Crystal & Method & E − E_rutile [meV/atom] \\
\hline
fluorite-type silicon dioxide & AM05 & 1067 \\